At the DFT (r2SCAN) level, the (10-14) surface of Fe4CoGa2 (R-3m) shows a γ_surf of 1.98 J/m2. According to DFT (r2SCAN), the (001) face of NiMgLi3O2F3 (P4/nmm) has a γ_surf of 0.47 J/m2. According to DFT (r2SCAN), the (001) surface of Sr2ScSbO6 (P21/c) has a γ_surf of 1.32 J/m2. At the r²SCAN+rVV10 level, the (110) face of Ga4GeSe4 (I-4) shows a γ_surf of 0.58 J/m2. At the DFT (r2SCAN) level, the (100) face of TcReB4 (Pmmn) shows a γ_surf of 3.75 J/m2. At the DFT-PBEsol level, the (211) face of GaInCa2 (Fm-3m) shows a γ_surf of 0.83 J/m2. At the r²SCAN+rVV10 level, the (001) surface of Pb3Bi2Te6 (Fddd) shows a γ_surf of 0.36 J/m2. At the DFT (r2SCAN) level, the (103) face of ZnNiLuSi2 (I-4m2) (NM calculation) shows a γ_surf of 1.39 J/m2. According to DFT (r2SCAN), the (20-1) face of GaBi2O5 (C2/c) has a γ_surf of 0.56 J/m2. According to DFT (r2SCAN), the (100) surface of LaY3Rh3PtSbTe3 (Amm2) (remark: may be polar) has a γ_surf of 1.00 J/m2. According to DFT (r2SCAN), the (201) face of Hg2Ge2AsP3 (C2) has a γ_surf of 0.55 J/m2. According to DFT (r2SCAN), the (210) face of SnMgP2 (P-4m2) has a γ_surf of 0.82 J/m2. According to DFT (r2SCAN), the (201) face of YNaB8 (Cmmm) has a γ_surf of 1.74 J/m2. At the DFT (r2SCAN) level, the (114) face of CuTaSi (I4/mmm) shows a γ_surf of 2.12 J/m2. According to r²SCAN+rVV10, the (112) face of BiNdBr (P4/nmm) has a γ_surf of 0.47 J/m2. At the r²SCAN+rVV10 level, the (110) face of AgBaLiSiTe4 (I-4) shows a γ_surf of 0.48 J/m2.